{"formula": "zinc-blende GaAs", "sg": "F-43m", "case": "Ga_As–H_i pair, q = 0, S = 1/2, approximate Cs symmetry", "xc": "r2SCAN on HSE06 geometries", "net unpaired spin on all arsenic atoms combined [electrons]": 0.41, "net unpaired spin on all gallium atoms combined [electrons]": 0.55, "net unpaired spin on all hydrogen atoms combined [electrons]": 0.04}